Computed values

formula & symmetry & system & functional & remark & result \\
\hline
gas-phase bond fission of SiOBr$_{2}$ yielding SiOBr + Br & - & - & r²SCAN-D4//ωB97X-D3(BJ) & not checked against measurements & bond dissociation energy D_0 3.51 eV \\
beta-Si3N4 & P63/m & Sn on Si's site, charge -2, Sn relaxed off the site, like an interstitial beside a vacancy, no free-carrier scattering, 1e20 defects/cm³ & PBEsol (partly with r²SCAN force constants) + T-matrix and Boltzmann transport & the same calculation in r2SCAN missed its lab check on dopants that give free carriers; this method makes the pure crystal's conductivity far too high & avg. phonon-defect scattering rate (ΔM only, f = 2 THz) 2.2 ns⁻¹; avg. phonon-defect scattering rate (ΔM only, f = 3 THz) 20 ns⁻¹; avg. phonon-defect scattering rate (ΔM only, f = 4 THz) 85 ns⁻¹; avg. phonon-defect scattering rate (ΔM only, f = 6 THz) 160 ns⁻¹; avg. phonon-defect scattering rate (ΔM only, f = 8 THz) 80 ns⁻¹; avg. phonon-defect scattering rate (ΔM only, f = 12 THz) 61 ns⁻¹ \\
4H-carborundum & No. 186 & O in an interstitial position next to interstitial C, 4H polytype, charge +2, Cs symmetry, local vibrational mode: the 3rd highest of 6 found about its light atoms & RPBE at r²SCAN's lattice & further local modes may be missing & harmonic frequency ω 1032 1/cm \\
methylated amorphous SiO2 (a model of SiOCH), with 2.8 Si-CH3 and 1.4 OH per nm² & - & H2 adsorbed on a full inhibitor layer of bis(dimethylamino)dimethylsilane (bound by SiMe2(NMe2)2 + H* → SiC4H12N* + C2H7N; 0.7 per nm²), 1.45 nm² cell, gas at 10 Pa & transition-state theory on optB88-vdW//r²SCAN+rVV10 & r2SCAN+rVV10 missed its lab check on layers' densities and losses; one patch of a glass that a learned potential made; the slab may have a lower form & log10 θ$_{eq}$ of the intact molecule at 250 °C, neglecting reactions -7.3 \\
ScF$_{3}$(s) & Pm-3m & etch reaction ScF3(s) + CH3OH(g) → ScF2(OCH3)(g) + HF(g) & RPBE//r²SCAN+rVV10 & only r2SCAN+rVV10 has a lab check's verdict & ΔE$_{rxn}$ per atom removed (overall reaction) 3.00 eV \\
the fcc Cu(111) / 7 atomic planes of Ta-terminated rock-salt TaN(111) / 4 atomic planes of hcp Ru(0001) / fcc Cu(111) junction & - & listed from the bottom up, matched at 13:9:12:13 surface cells, strained by up to 1.6%, each crystal's close-packed rows turned from the last one's by 14° then 30° then 16°, the two leads aligned & r2SCAN & this method missed its lab check; an idealized interface; a lower structure may exist & W$_{ad}$ of the Cu(bottom)/TaN interface 4.03 J/m^2; work of adhesion (between the TaN and the Ru) 5.94 J/m²; Ru/upper Cu interface work of adhesion 3.31 J/m^2 \\
rutile TiO$_{2}$ with 1 Ti replaced by Ge in a supercell of 8 formula units & - & coherent epitaxial (101) film on IrO$_{2}$ substrate, space group P$\bar{1}$, parent rutile axes, single-domain state at 0 K, strain held fixed & r²SCAN+rVV10 with PBEsol's Born charges and ε∞ & this method missed its lab check; undoped rutile TiO2 comes out much too soft & effective dielectric constant perpendicular to the film plane over a ±1 MV/cm field range 145; out-of-plane polarization change ΔP$_{⊥}$ under an applied field of 1 MV/cm 12.76 μC/cm²; out-of-plane energy storage density at 1 MV/cm 6.36 J/cm³ \\
gaseous tantalum pentafluoride (TaF5) & - & Ta atom (bonded to 5 F), isolated molecule & PBEsol ΔSCF on r²SCAN+rVV10 geometries & its lab check passed, but lacked some of these elements; less sure for a transition metal in a compound & Ta 4f7/2 binding energy shift relative to Ta bonded to 5 Cl in gas-phase TaCl$_{5}$ 2.08 eV \\